Computed values

Calculations on InCuSn intermetallic in I4/mmm, tetragonal with PBEsol+D3(BJ) yield a volume of 19.8 Å³ per atom. With GGA-PBE, we obtain for Sc2V2GeSi in P4mm (-1% uniaxial strain along [100]) a volume of 16.9 Å³ per atom. Calculations on Sb2TiGaO6 in I4/m (at 12 GPa) with PET-MAD-S 1.6 (machine-learned potential) yield a volume of 10.9 Å³ per atom. Calculations on Cr2Fe2C in P4/mmm (+2% uniaxial strain along [001]) with GGA-PBE (remark: doubtful) yield a volume of 10.5 Å³ per atom.